rock-salt MgO with 2 Ti for Mg and 4 Li for Mg in 16 formula units, lowest arrangement found, stress-free, space group C2/m / r2SCAN+rVV10 (remark: not checked against measurements) / share of O in the valence band edge: 0.96 / share of Ti in the conduction band edge: 0.83 / share of O in the conduction band edge: 0.16